DFT results

Crystal	Space group	Method	Remark	Result
orthorhombic MgHg₂Se₂S	Cmc2₁	r2SCAN+rVV10 and r2SCAN	signs depend on the cell's orientation	piezoelectric coefficient e15 -0.28 C/m²; piezoelectric coefficient e24 -0.26 C/m²; piezoelectric coefficient e31 -0.24 C/m²; piezoelectric coefficient e32 -0.19 C/m²; piezoelectric coefficient e33 0.37 C/m²
orthorhombic Cu₃VTe₂S₂	Cmm2	DFT-r2SCAN	signs depend on the cell's orientation	piezoelectric coefficient e15 0.13 C/m²; piezoelectric coefficient e24 -0.19 C/m²; piezoelectric coefficient e31 -0.05 C/m²; piezoelectric coefficient e32 -0.17 C/m²; piezoelectric coefficient e33 0.01 C/m²
hexagonal KSnSb	P6₃mc	r2SCAN+rVV10 and r2SCAN	signs depend on the cell's orientation	piezoelectric coefficient e15 -0.06 C/m²; piezoelectric coefficient e31 -0.17 C/m²; piezoelectric coefficient e33 0.06 C/m²
tetragonal SrCaMo₂O₈	I4̄m2	DFT-r2SCAN	signs depend on the cell's orientation	piezoelectric coefficient e15 0.06 C/m²; piezoelectric coefficient e31 -0.05 C/m²
monoclinic iron(II) titanate (FeTiO₃)	Cc	r2SCAN+U and HSE06	signs depend on the cell's orientation	piezoelectric coefficient e11 1.26 C/m²; piezoelectric coefficient e12 -0.85 C/m²; piezoelectric coefficient e13 -0.06 C/m²; piezoelectric coefficient e15 2.30 C/m²; piezoelectric coefficient e24 2.27 C/m²; piezoelectric coefficient e26 -0.70 C/m²
tetragonal Al₂AsP	P4̄m2	DFT-r2SCAN	signs depend on the cell's orientation	piezoelectric coefficient e15 -0.03 C/m²; piezoelectric coefficient e31 -0.03 C/m²
BaCu2F8	C2	DFT-r2SCAN	signs depend on the cell's orientation	piezoelectric coefficient e34 0.04 C/m²; piezoelectric coefficient e36 -0.14 C/m²
Cu2AlBSe4	I-4	DFT-r2SCAN	signs depend on the cell's orientation	piezoelectric coefficient e14 -0.04 C/m²; piezoelectric coefficient e15 -0.07 C/m²; piezoelectric coefficient e31 -0.09 C/m²; piezoelectric coefficient e36 0.10 C/m²
La2Hf2O7	P21	DFT-r2SCAN	signs depend on the cell's orientation	piezoelectric coefficient e34 -1.93 C/m²; piezoelectric coefficient e36 0.16 C/m²
CH3LiO3	Pna21	r2SCAN+rVV10 and r2SCAN	signs depend on the cell's orientation	piezoelectric coefficient e15 -0.05 C/m²; piezoelectric coefficient e24 0.08 C/m²; piezoelectric coefficient e31 0.03 C/m²; piezoelectric coefficient e32 0.03 C/m²; piezoelectric coefficient e33 -0.22 C/m²
triclinic Ba₆Nb₂O₁₁	P1	DFT-r2SCAN	signs depend on the cell's orientation	piezoelectric coefficient e31 -0.03 C/m²; piezoelectric coefficient e32 0.03 C/m²; piezoelectric coefficient e33 -0.02 C/m²; piezoelectric coefficient e34 0.06 C/m²; piezoelectric coefficient e35 -0.01 C/m²; piezoelectric coefficient e36 0.01 C/m²
Ca2Al2O5	Ima2	DFT-r2SCAN	signs depend on the cell's orientation	piezoelectric coefficient e15 -0.42 C/m²; piezoelectric coefficient e24 -0.06 C/m²; piezoelectric coefficient e31 -0.59 C/m²; piezoelectric coefficient e32 -0.22 C/m²; piezoelectric coefficient e33 0.31 C/m²